PBEsol ΔSCF on r2SCAN+rVV10 geometries run on Ru(0001) slab with an ordered (2×2) overlayer of O adatoms in threefold hcp positions (¼ monolayer), C atom (bonded to 3 H and B; C-B 1.64 Å) of intact adsorbed BMe3, adsorbate coverage of 0.99 per nm² (remark: its lab check passed, but had no case like this) finished: C 1s core-level binding energy relative to EF (calibrated against one experimental peak) = 282.69 eV
PBEsol ΔSCF on r2SCAN+rVV10 geometries run on non-crystalline SiO2 carrying 4.1 Si-CH3 terminations per nm² of surface, C atom (in a molecule with no bond to the surface; bonded to 2 C and 2 Co) of intact adsorbed dicobalt hexacarbonyl tert-butylacetylene, adsorbate coverage of 0.69 per nm² (remark: its lab check passed, but had no case like this; one small patch, and a learned potential made the glass) finished: C 1s core-level binding energy (CLBE, from the surface's pre-adsorption vacuum level, aligned to one measured peak) = 289.58 eV
HSE06 ΔSCF on r2SCAN+rVV10 geometries run on am-HfO2 with a surface OH concentration of 6.7 per nm², C atom (bonded to H, O and 2 C) of intact adsorbed iPrOH, adsorbate coverage of 0.84 per nm² (remark: its lab check passed, but had no case like this; one small patch, and a learned potential made the glass) finished: C 1s core-level binding energy (CLBE, from the surface's pre-adsorption vacuum level, aligned to one measured peak) = 291.46 eV
RPBE ΔSCF on r2SCAN+rVV10 geometries run on Mo(110)-(2×1) with 0.5 ML of O in threefold hollow sites, C atom (bonded to 3 C and Ru; one of 2 alike) of intact adsorbed tricarbonyl(2,3-dimethylbutadiene)ruthenium, adsorbate coverage of 0.89 per nm² (remark: its lab check passed, but had no case like this; at best metastable, as a reacted form is lower) finished: C 1s core-level binding energy relative to EF (calibrated against one experimental peak) = 284.68 eV
r2SCAN ΔSCF on r2SCAN+rVV10 geometries run on hydroxylated α-Al2O3(0001) termination with 15.3 μ-OH/nm², C atom (in C2H6AlO3; bonded to 2 H, O and Al) of the adsorbed product of the step O-AlMe2* + O3 → O-AlMe(CH2-OOOH)* (earlier: AlMe3 monomer binds at O-H and loses Me as CH4), adsorbate coverage of 0.73 per nm² (remark: its lab check passed, but had no case like this; the product may have lower forms) finished: C 1s core-level binding energy (CLBE, from the surface's pre-adsorption vacuum level, aligned to one measured peak) = 288.85 eV